Calculated properties

(010)-oriented Mg₅Rh₆Bi surface in Cmmm, 19.8 Å thick by GGA-PBEsol => mean density of states in a window of roughly ±0.2 eV centred on EF 0.425 states/eV per atom
BaAg₄Zn₄ in I4/m by r²SCAN => mean density of states in a window of roughly ±0.2 eV centred on EF 0.360 states/eV per atom
(101̄0)-oriented Mg₄Pt₂PdAu surface in R3̄m, 5.2 Å thick by r²SCAN => mean density of states in a window of roughly ±0.2 eV centred on EF 0.317 states/eV per atom
ErOs2Si2 in I4/mmm by GGA-PBEsol => mean density of states in a window of roughly ±0.2 eV centred on EF 1.972 states/eV per atom, spin polarization ratio near the Fermi energy -68.47 %, maximum site-projected spin moment 2.606 μ_B [experiment: ordered moment = 8.24 μB (for Er)]